Relaxed structures from a DFT study of these cases:
- the etch step (*Si)2(*SiCl)SiCl + Cl(g) → Si-Cl-Si, with the radical bridging the two atoms whose bond has parted (Cl• breaking the Si-Si dimer bond; doped with P; P in place of a subsurface Si, two bonds from the site) on Si(100)-(2×1), with one Cl on each dimer atom
- the etch step Cl(g) → Cl (on the site's own Si), with the surface's P-Si and Si-Cl parted, and Si-Cl formed (the first reaction of Cl• near the Si-Si dimer bond of (*Si)2(*SiCl)SiCl; doped with P; P in place of a subsurface Si, two bonds from the site) on Si(100)-(2×1), with one Cl on each dimer atom

They can include metastable forms and reference structures, such as a clean host or a free molecule. Learned potentials proposed many of the starting structures, and made any amorphous part.

A slab (Cl8H16PSi55), relaxed in r2SCAN+rVV10 with the first 32 atoms held:
80
Lattice="10.8715 0 0 0 10.8715 0 0 0 22.5" pbc="T T F"
H 0.805 0.805 6.004
H 6.24 0.804 6
H 1.913 1.913 6.004
H 7.35 1.914 6
H 3.523 3.523 6.004
H 8.958 3.522 6
H 4.63 4.63 6.004
H 10.068 4.632 6
H 0.804 6.24 6
H 6.241 6.241 6.004
H 1.914 7.35 6
H 7.348 7.348 6.004
H 3.522 8.958 6
H 8.959 8.959 6.004
H 4.632 10.068 6
H 10.066 10.066 6.004
Si 0 0 6.927
Si 5.436 0 6.927
Si 2.718 2.718 6.927
Si 8.154 2.718 6.927
Si 0 5.436 6.927
Si 5.436 5.436 6.927
Si 2.718 8.154 6.927
Si 8.154 8.154 6.927
Si 4.077 1.359 8.286
Si 9.513 1.359 8.286
Si 1.359 4.077 8.286
Si 6.795 4.077 8.286
Si 4.077 6.795 8.286
Si 9.513 6.795 8.286
Si 1.359 9.513 8.286
Si 6.795 9.513 8.286
Si 8.137 0.018 9.636
Si 5.463 2.7 9.641
Si 10.854 2.734 9.636
Si 8.172 5.408 9.641
Si 2.7 5.463 9.641
Si 0.018 8.137 9.636
Si 5.408 8.172 9.641
Si 2.734 10.854 9.636
Si 1.354 1.354 10.921
Si 4.064 4.064 10.929
Si 6.808 6.808 10.929
Si 9.517 9.517 10.921
Si 6.795 1.352 11.059
Si 9.519 4.076 11.059
Si 1.352 6.795 11.059
Si 4.077 9.519 11.059
Si 0 0 12.235
Si 2.71 2.711 12.233
P 5.436 5.436 12.167
Si 8.161 8.161 12.232
Si 5.436 0 12.448
Si 8.149 2.722 12.429
Si 0 5.436 12.448
Si 2.722 8.149 12.429
Si 6.698 4.174 13.639
Si 4.173 6.698 13.639
Si 9.57 1.301 13.714
Si 4.001 1.41 13.692
Si 1.41 4.001 13.692
Si 9.462 6.871 13.692
Si 6.871 9.461 13.692
Si 1.302 9.57 13.714
Si 4.912 3.221 14.843
Si 3.222 4.911 14.844
Si 7.65 5.959 14.843
Si 5.96 7.65 14.844
Si 2.209 0.504 14.904
Si 0.504 2.209 14.904
Si 10.368 8.662 14.904
Si 8.662 10.368 14.904
Cl 2.723 0.026 16.84
Cl 0.027 2.722 16.841
Cl 5.518 2.753 16.754
Cl 8.118 5.354 16.754
Cl 2.755 5.516 16.755
Cl 5.354 8.117 16.755
Cl 10.845 8.149 16.841
Cl 8.149 10.845 16.841

A slab (Cl8H16PSi55), relaxed in r2SCAN+rVV10 with the first 32 atoms held:
80
Lattice="10.8715 0 0 0 10.8715 0 0 0 27.5" pbc="T T F"
H 0.805 0.805 6.004
H 6.24 0.804 6
H 1.913 1.913 6.004
H 7.35 1.914 6
H 3.523 3.523 6.004
H 8.958 3.522 6
H 4.63 4.63 6.004
H 10.068 4.632 6
H 0.804 6.24 6
H 6.241 6.241 6.004
H 1.914 7.35 6
H 7.348 7.348 6.004
H 3.522 8.958 6
H 8.959 8.959 6.004
H 4.632 10.068 6
H 10.066 10.066 6.004
Si 0 0 6.927
Si 5.436 0 6.927
Si 2.718 2.718 6.927
Si 8.154 2.718 6.927
Si 0 5.436 6.927
Si 5.436 5.436 6.927
Si 2.718 8.154 6.927
Si 8.154 8.154 6.927
Si 4.077 1.359 8.286
Si 9.513 1.359 8.286
Si 1.359 4.077 8.286
Si 6.795 4.077 8.286
Si 4.077 6.795 8.286
Si 9.513 6.795 8.286
Si 1.359 9.513 8.286
Si 6.795 9.513 8.286
Si 8.137 0.018 9.636
Si 5.463 2.7 9.641
Si 10.854 2.735 9.636
Si 8.172 5.409 9.641
Si 2.699 5.463 9.641
Si 0.018 8.137 9.636
Si 5.408 8.172 9.641
Si 2.734 10.854 9.636
Si 1.354 1.354 10.921
Si 4.063 4.064 10.929
Si 6.808 6.808 10.929
Si 9.517 9.517 10.921
Si 6.795 1.352 11.059
Si 9.519 4.076 11.059
Si 1.352 6.795 11.059
Si 4.076 9.519 11.059
Si 0 0 12.235
Si 2.71 2.71 12.232
P 5.435 5.436 12.166
Si 8.161 8.161 12.232
Si 5.435 0 12.448
Si 8.149 2.722 12.429
Si 0 5.436 12.448
Si 2.722 8.15 12.429
Si 6.698 4.173 13.637
Si 4.173 6.698 13.638
Si 9.57 1.301 13.713
Si 4 1.41 13.691
Si 1.409 4.001 13.692
Si 9.462 6.871 13.691
Si 6.87 9.462 13.692
Si 1.301 9.57 13.713
Si 4.912 3.221 14.842
Si 3.222 4.911 14.842
Si 7.65 5.959 14.842
Si 5.959 7.65 14.842
Si 2.209 0.503 14.903
Si 0.503 2.209 14.904
Si 10.368 8.662 14.903
Si 8.662 10.368 14.903
Cl 2.724 0.026 16.84
Cl 0.027 2.722 16.841
Cl 5.517 2.752 16.752
Cl 8.118 5.355 16.753
Cl 2.754 5.515 16.754
Cl 5.355 8.116 16.753
Cl 10.844 8.147 16.84
Cl 8.149 10.845 16.841

A slab (Cl9H16PSi55), relaxed in r2SCAN+rVV10 with the first 32 atoms held:
81
Lattice="10.8715 0 0 0 10.8715 0 0 0 27.5" pbc="T T F"
H 0.805 0.805 6.004
H 6.24 0.804 6
H 1.913 1.913 6.004
H 7.35 1.914 6
H 3.523 3.523 6.004
H 8.958 3.522 6
H 4.63 4.63 6.004
H 10.068 4.632 6
H 0.804 6.24 6
H 6.241 6.241 6.004
H 1.914 7.35 6
H 7.348 7.348 6.004
H 3.522 8.958 6
H 8.959 8.959 6.004
H 4.632 10.068 6
H 10.066 10.066 6.004
Si 0 0 6.927
Si 5.436 0 6.927
Si 2.718 2.718 6.927
Si 8.154 2.718 6.927
Si 0 5.436 6.927
Si 5.436 5.436 6.927
Si 2.718 8.154 6.927
Si 8.154 8.154 6.927
Si 4.077 1.359 8.286
Si 9.513 1.359 8.286
Si 1.359 4.077 8.286
Si 6.795 4.077 8.286
Si 4.077 6.795 8.286
Si 9.513 6.795 8.286
Si 1.359 9.513 8.286
Si 6.795 9.513 8.286
Si 8.131 0.03 9.646
Si 5.467 2.704 9.65
Si 10.842 2.741 9.646
Si 8.167 5.404 9.65
Si 2.7 5.46 9.64
Si 0.016 8.133 9.635
Si 5.413 8.171 9.64
Si 2.739 10.855 9.635
Si 1.365 1.364 10.916
Si 4.115 4.119 10.932
Si 6.751 6.756 10.932
Si 9.507 9.507 10.916
Si 6.811 1.382 11.091
Si 9.49 4.06 11.091
Si 1.344 6.782 11.057
Si 4.09 9.527 11.057
Si 2.747 2.723 12.232
Si 8.147 8.124 12.233
Si 0.016 10.855 12.249
P 5.52 5.352 12.26
Si 2.742 8.13 12.405
Si 5.459 0.008 12.459
Si 8.17 2.702 12.536
Si 10.863 5.412 12.458
Si 4.197 6.674 13.573
Si 4.034 1.421 13.709
Si 1.415 3.985 13.699
Si 9.45 6.837 13.709
Si 1.335 9.536 13.68
Si 6.886 9.456 13.7
Si 9.612 1.26 13.775
Si 7.034 3.839 14.328
Si 3.208 4.957 14.845
Si 5.914 7.664 14.847
Si 2.261 0.446 14.899
Si 10.425 8.61 14.899
Si 0.577 2.166 14.951
Si 4.848 3.22 15
Si 7.653 6.025 15.002
Si 8.706 10.294 14.951
Cl 8.047 2.823 15.906
Cl 2.698 5.623 16.719
Cl 5.245 8.172 16.72
Cl 0.11 8.134 16.819
Cl 2.737 10.759 16.818
Cl 0.327 2.645 16.935
Cl 8.228 10.545 16.934
Cl 4.881 2.739 17.003
Cl 8.133 5.994 17.004

A slab (Cl8H16PSi55), relaxed in r2SCAN+rVV10 with the first 32 atoms held:
80
Lattice="10.8715 0 0 0 10.8715 0 0 0 25" pbc="T T F"
H 0.805 0.805 6.004
H 6.24 0.804 6
H 1.913 1.913 6.004
H 7.35 1.914 6
H 3.523 3.523 6.004
H 8.958 3.522 6
H 4.63 4.63 6.004
H 10.068 4.632 6
H 0.804 6.24 6
H 6.241 6.241 6.004
H 1.914 7.35 6
H 7.348 7.348 6.004
H 3.522 8.958 6
H 8.959 8.959 6.004
H 4.632 10.068 6
H 10.066 10.066 6.004
Si 0 0 6.927
Si 5.436 0 6.927
Si 2.718 2.718 6.927
Si 8.154 2.718 6.927
Si 0 5.436 6.927
Si 5.436 5.436 6.927
Si 2.718 8.154 6.927
Si 8.154 8.154 6.927
Si 4.077 1.359 8.286
Si 9.513 1.359 8.286
Si 1.359 4.077 8.286
Si 6.795 4.077 8.286
Si 4.077 6.795 8.286
Si 9.513 6.795 8.286
Si 1.359 9.513 8.286
Si 6.795 9.513 8.286
Si 8.137 0.018 9.636
Si 5.463 2.7 9.641
Si 10.854 2.735 9.636
Si 8.172 5.409 9.641
Si 2.699 5.463 9.641
Si 0.018 8.137 9.636
Si 5.408 8.172 9.641
Si 2.734 10.854 9.636
Si 1.354 1.354 10.921
Si 4.063 4.064 10.929
Si 6.808 6.808 10.929
Si 9.517 9.517 10.921
Si 6.795 1.352 11.059
Si 9.519 4.076 11.059
Si 1.352 6.795 11.059
Si 4.076 9.519 11.059
Si 0 0 12.235
Si 2.71 2.71 12.232
P 5.435 5.436 12.166
Si 8.161 8.161 12.232
Si 5.435 0 12.448
Si 8.149 2.722 12.429
Si 0 5.436 12.448
Si 2.722 8.15 12.429
Si 6.698 4.173 13.637
Si 4.173 6.698 13.638
Si 9.57 1.301 13.713
Si 4 1.41 13.691
Si 1.409 4.001 13.692
Si 9.462 6.871 13.691
Si 6.87 9.462 13.692
Si 1.301 9.57 13.713
Si 4.912 3.221 14.842
Si 3.222 4.911 14.842
Si 7.65 5.959 14.842
Si 5.959 7.65 14.842
Si 2.209 0.503 14.903
Si 0.503 2.209 14.904
Si 10.368 8.662 14.903
Si 8.662 10.368 14.903
Cl 2.724 0.026 16.84
Cl 0.027 2.722 16.841
Cl 5.517 2.752 16.752
Cl 8.118 5.355 16.753
Cl 2.754 5.515 16.754
Cl 5.355 8.116 16.753
Cl 10.844 8.147 16.84
Cl 8.149 10.845 16.841

A slab (Cl9H16PSi55), relaxed in r2SCAN+rVV10 with the first 32 atoms held:
81
Lattice="10.8715 0 0 0 10.8715 0 0 0 25" pbc="T T F"
H 0.805 0.805 6.004
H 6.24 0.804 6
H 1.913 1.913 6.004
H 7.35 1.914 6
H 3.523 3.523 6.004
H 8.958 3.522 6
H 4.63 4.63 6.004
H 10.068 4.632 6
H 0.804 6.24 6
H 6.241 6.241 6.004
H 1.914 7.35 6
H 7.348 7.348 6.004
H 3.522 8.958 6
H 8.959 8.959 6.004
H 4.632 10.068 6
H 10.066 10.066 6.004
Si 0 0 6.927
Si 5.436 0 6.927
Si 2.718 2.718 6.927
Si 8.154 2.718 6.927
Si 0 5.436 6.927
Si 5.436 5.436 6.927
Si 2.718 8.154 6.927
Si 8.154 8.154 6.927
Si 4.077 1.359 8.286
Si 9.513 1.359 8.286
Si 1.359 4.077 8.286
Si 6.795 4.077 8.286
Si 4.077 6.795 8.286
Si 9.513 6.795 8.286
Si 1.359 9.513 8.286
Si 6.795 9.513 8.286
Si 8.133 0.017 9.635
Si 5.459 2.701 9.64
Si 10.855 2.739 9.635
Si 8.171 5.412 9.64
Si 0.029 8.131 9.646
Si 5.404 8.167 9.65
Si 2.741 10.842 9.646
Si 2.704 5.467 9.65
Si 1.364 1.365 10.916
Si 4.119 4.115 10.933
Si 6.757 6.751 10.931
Si 9.507 9.507 10.917
Si 6.782 1.344 11.057
Si 9.527 4.09 11.057
Si 1.382 6.811 11.091
Si 4.06 9.489 11.091
Si 10.856 0.016 12.25
Si 2.723 2.748 12.232
Si 8.124 8.147 12.232
P 5.352 5.521 12.261
Si 8.13 2.742 12.405
Si 0.008 5.459 12.46
Si 2.701 8.17 12.537
Si 5.411 10.863 12.458
Si 6.674 4.198 13.572
Si 9.536 1.335 13.68
Si 3.984 1.415 13.699
Si 1.421 4.034 13.71
Si 9.455 6.887 13.701
Si 6.836 9.45 13.708
Si 1.259 9.611 13.776
Si 3.837 7.033 14.328
Si 4.958 3.208 14.845
Si 7.663 5.914 14.847
Si 0.446 2.261 14.899
Si 8.609 10.425 14.898
Si 2.165 0.577 14.95
Si 3.219 4.846 15.002
Si 6.023 7.652 15
Si 10.292 8.707 14.951
Cl 2.822 8.046 15.907
Cl 5.625 2.698 16.718
Cl 8.169 5.246 16.722
Cl 8.133 0.11 16.818
Cl 10.758 2.738 16.818
Cl 2.644 0.327 16.934
Cl 10.538 8.232 16.937
Cl 2.743 4.878 17.006
Cl 5.988 8.132 17.003

A slab (Cl9H16PSi55, net moment 0.9 μB), relaxed in r2SCAN+rVV10 with the first 32 atoms held:
81
Lattice="10.8715 0 0 0 10.8715 0 0 0 27.5" pbc="T T F"
H 0.805 0.805 6.004
H 6.24 0.804 6
H 1.913 1.913 6.004
H 7.35 1.914 6
H 3.523 3.523 6.004
H 8.958 3.522 6
H 4.63 4.63 6.004
H 10.068 4.632 6
H 0.804 6.24 6
H 6.241 6.241 6.004
H 1.914 7.35 6
H 7.348 7.348 6.004
H 3.522 8.958 6
H 8.959 8.959 6.004
H 4.632 10.068 6
H 10.066 10.066 6.004
Si 0 0 6.927
Si 5.436 0 6.927
Si 2.718 2.718 6.927
Si 8.154 2.718 6.927
Si 0 5.436 6.927
Si 5.436 5.436 6.927
Si 2.718 8.154 6.927
Si 8.154 8.154 6.927
Si 4.077 1.359 8.286
Si 9.513 1.359 8.286
Si 1.359 4.077 8.286
Si 6.795 4.077 8.286
Si 4.077 6.795 8.286
Si 9.513 6.795 8.286
Si 1.359 9.513 8.286
Si 6.795 9.513 8.286
Si 8.143 0.011 9.639
Si 5.471 2.693 9.635
Si 10.861 2.73 9.63
Si 8.171 5.407 9.633
Si 2.694 5.47 9.634
Si 0.011 8.143 9.639
Si 5.407 8.171 9.633
Si 2.73 10.861 9.63
Si 1.351 1.351 10.932
Si 4.066 4.066 10.891
Si 6.812 6.812 10.922
Si 9.516 9.515 10.94
Si 9.52 4.073 11.028
Si 4.073 9.52 11.028
Si 6.802 1.35 11.06
Si 1.351 6.801 11.06
P 5.43 5.429 12.141
Si 2.727 2.726 12.217
Si 8.156 8.156 12.265
Si -0.001 10.87 12.272
Si 8.186 2.708 12.414
Si 10.845 5.441 12.425
Si 2.709 8.185 12.414
Si 5.442 10.844 12.425
Si 3.953 1.344 13.637
Si 1.343 3.952 13.637
Si 6.771 4.225 13.552
Si 4.227 6.771 13.552
Si 9.562 1.295 13.746
Si 9.47 6.86 13.72
Si 6.861 9.469 13.721
Si 1.296 9.561 13.746
Si 5.337 2.828 14.727
Si 2.828 5.338 14.723
Si 2.196 0.493 14.932
Si 0.495 2.194 14.931
Si 7.648 5.964 14.855
Si 5.966 7.646 14.856
Si 10.353 8.663 14.932
Si 8.664 10.352 14.933
Cl 4.078 4.074 16.099
Cl 6.428 1.965 16.211
Cl 1.97 6.426 16.211
Cl 8.032 5.291 16.77
Cl 5.294 8.03 16.771
Cl 2.793 0.071 16.864
Cl 0.074 2.792 16.864
Cl 10.611 8.33 16.959
Cl 8.336 10.612 16.959
